Within DFT-r2SCAN, KMg$_4$PAs$_2$ (space group P4/mmm, tetragonal) is found to have a formation enthalpy of -0.79 eV/atom.
Within r²SCAN+rVV10, BaNi$_4$O$_7$ (space group P6$_3$/m, hexagonal) is found to have a formation enthalpy of -1.43 eV/atom.
BaIn (space group I4/mmm, tetragonal) was studied in DFT-r2SCAN, where its formation enthalpy equals -0.57 eV/atom.
Ca$_2$NiO$_3$F (space group P4/nmm, tetragonal) was studied in DFT-HSE06, where its formation enthalpy equals -2.49 eV/atom.
Within DFT-PBEsol, SrAuP (space group P-6m2, hexagonal) (remark: doubtful: it includes the strain energy of another functional's geometry) is found to have a formation enthalpy of -0.95 eV/atom.
Within DFT-HSE06, ReSnTeS$_2$Se (space group Cm, monoclinic) (remark: doubtful: it includes the strain energy of another functional's geometry) is found to have a formation enthalpy of -0.25 eV/atom.
BeO$_2$ (space group Pa-3, cubic) was studied in DFT-r2SCAN, where its formation enthalpy equals -1.56 eV/atom.
Within PET-OMat-S (machine-learned potential), HfCuSi (space group P6$_3$/mmc, hexagonal) is found to have a formation enthalpy of -0.55 eV/atom.
Within SevenNet-0 (machine-learned potential), Li$_2$CdIn (space group Fm-3m, cubic) is found to have a formation enthalpy of -0.29 eV/atom.
Within DFT-r2SCAN, TaMo$_2$ (space group Fd-3m, cubic) is found to have a formation enthalpy of 0.04 eV/atom.
Within MS-B86bl, KU$_2$S$_6$ (space group Immm, orthorhombic) (remark: doubtful: it includes the strain energy of another functional's geometry) is found to have a formation enthalpy of -1.02 eV/atom.
Au3AgIn5 (space group I-4m2) was studied in DFT-r2SCAN, where its formation enthalpy equals -0.25 eV/atom.
MnFeGe (space group Pmmn, orthorhombic) was studied in DFT (LDA), where its formation enthalpy equals -0.08 eV/atom.
ordered In$_{0.25}$Al$_{0.75}$As$_{0.875}$P$_{0.125}$ (space group P3m1, trigonal) was studied in rSCAN (remark: doubtful: it includes the strain energy of another functional's geometry), where its formation enthalpy equals -0.57 eV/atom.
Within MACE-MPA-0 (machine-learned potential), SnPt3S8 (space group C2/m) (remark: doubtful: it includes the strain energy of another functional's geometry) is found to have a formation enthalpy of -0.35 eV/atom.
Sr2CoO3Cl (space group P4/nmm) (spins ferromagnetic) was studied in DFT-PBEsol, where its formation enthalpy equals -2.18 eV/atom.
Within DFT-r2SCAN, Ni$_5$CoPd$_3$Pt (space group Pmm2, orthorhombic) is found to have a formation enthalpy of 0.00 eV/atom.
HfTa2N (space group P4/nmm) was studied in AM05 (remark: doubtful: it includes the strain energy of another functional's geometry), where its formation enthalpy equals -0.87 eV/atom.
Ag$_7$Bi$_3$ (space group C2/m, monoclinic) was studied in DFT-r2SCAN, where its formation enthalpy equals 0.12 eV/atom.
ordered ScSe$_{0.2}$S$_{0.8}$ (space group Immm, orthorhombic) was studied in PET-OMAD-S (machine-learned potential), where its formation enthalpy equals -1.96 eV/atom.
Within DFT-r2SCAN, LiTcO4 (space group Cmcm) (remark: doubtful: two programs disagree under PBEsol) is found to have a formation enthalpy of -1.87 eV/atom.
CO$_2$ (space group Fm-3m, cubic) was studied in MACE-MPA-0 (machine-learned potential) (remark: doubtful: it includes the strain energy of another functional's geometry), where its formation enthalpy equals 1.53 eV/atom.
Sb3AlN2As2 (space group P3m1) was studied in DFT (LDA) (remark: doubtful: it includes the strain energy of another functional's geometry), where its formation enthalpy equals -0.03 eV/atom.
CaRhAs (space group P4$_2$/mmc, tetragonal) was studied in SevenNet-l3i5 (machine-learned potential), where its formation enthalpy equals -0.32 eV/atom.